Simulation summary

With B3LYP-D4/C-PCM, we obtain for the first transition state in the aqueous cleavage of the Si-Sb bond of SiH2(OH)-SbH2 (a cluster model of antimony-doped silicon) by NH2O⁻ (3 further explicit waters, etchant at 1 mol/L, associative path; at this point: Si-O forms) a length of the Si–Sb bond to the leaving group of 2.597 angstrom, an imaginary-mode frequency νi (magnitude) of 100 cm-1, a length of the partially formed Si-O bond of 2.423 angstrom and an angle between the forming bond and the leaving-group bond of 77 °.